Calculated properties

Formula & System & Theory & Remark & Bond dissociation energy D_0 [eV] \\
\hline
gas-phase dissociation GeH3(NHtBu) → GeH3 + NHtBu & - & r²SCAN-D4//ωB97X-D3(BJ) & not checked against measurements & 3.03 \\
gas-phase dissociation TiCl4(NMe3) → TiCl4 + NMe3 & - & B2GP-PLYP-D3(BJ)//ωB97X-D3(BJ) & not checked against measurements & 0.80 \\
gas-phase dissociation SiBr(OMe)3 → Si(OMe)3 + Br & - & ωB97M-V//ωB97X-D3(BJ) & not checked against measurements & 4.45 \\
removal of one hydrogen atom from an isolated AlH₂(OH) molecule to leave AlH(OH) & - & CCSD(T)//ωB97X-D3(BJ) & not checked against measurements & 3.60 \\
removal of one chlorine atom from an isolated MoO₂HCl molecule to leave MoO₂H & - & r²SCAN-D4//ωB97X-D3(BJ) & not checked against measurements & 4.59 \\
the gas-phase dissociation TiCl2(NMe2) → TiCl2 + NMe2 & - & CCSD(T)//ωB97X-D3(BJ) & not checked against measurements & 3.71 \\
gas-phase dissociation SiH2(OMe) → SiH(OMe) + H & - & B2GP-PLYP-D3(BJ)//ωB97X-D3(BJ) & not checked against measurements & 2.31 \\
gas-phase FeF(CO)₄ fragmentation yielding FeF(CO)₃ and CO & - & ωB97M-V//ωB97X-D3(BJ) & not checked against measurements; a ground state's spin is unsure & 0.56 \\
the gas-phase dissociation BClBr2 → BBr2 + Cl & - & B2GP-PLYP-D3(BJ)//ωB97X-D3(BJ) & not checked against measurements & 4.96 \\
removal of one oxygen atom from an isolated Co(O)H₂ molecule to leave CoH₂ & - & PBE0-D3(BJ)//ωB97X-D3(BJ) & not checked against measurements; the double hybrid and the other functionals disagree; a species has a lower, rearranged form; the neutral has a lower form & 2.75 \\
removal of one oxygen atom from an isolated ScOCl molecule to leave ScCl & - & PBE0-D3(BJ)//ωB97X-D3(BJ) & not checked against measurements; a ground state's spin is unsure & 6.95 \\
gas-phase dissociation InCl2(dmp) → InCl(dmp) + Cl & dmp: 3-dimethylaminopropyl & ωB97M-V//ωB97X-D3(BJ) & not checked against measurements & 4.26 \\
the gas-phase dissociation SeMeBr → SeMe + Br & - & ωB97M-V//ωB97X-D3(BJ) & not checked against measurements & 2.08 \\
gas-phase SiOF(OH) fragmentation yielding SiOF and OH & - & ωB97M-V//ωB97X-D3(BJ) & not checked against measurements & 5.31 \\
the gas-phase dissociation Si2H3 → SiH2Si + H & parent molecule: disilenyl radical & CCSD(T)//ωB97X-D3(BJ) & not checked against measurements & 2.65 \\
gas-phase dissociation SnMeBr2 → SnMeBr + Br & - & ωB97M-V//ωB97X-D3(BJ) & not checked against measurements & 1.93 \\